| compound | symmetry | case | method | result |
|---|---|---|---|---|
| indium gallium antimonide In2GaSb3 | P3m1 | (11-20) face, 4.5 Å film | DFT-PBEsol | surface energy 0.4 J m-2 |
| Li7Pb2 intermetallic | Cmmm | - | r2SCAN+rVV10 | density of states N(E) averaged over approximately E_F ± 0.4 eV 0.169 states/eV per atom |